When the reaction Hf-O + NH3 → Hf-NH2 + H-O of one molecule with one Hf-O bond in Hf2Si2O5N2 with an amorphous structure (at one 2.03 Å bond picked as typical, with the attacked Hf bonded to 5 O and 1 N, and the leaving O to 1 Si and 2 Hf at angles of 84° and 131° to the bond, before the molecule comes) is calculated with r2SCAN+rVV10 (remark: a learned potential made the glass), the QTAIM charge of the attacked Hf center is 2.63 e and the q_Bader(leaving O) is -1.50 e.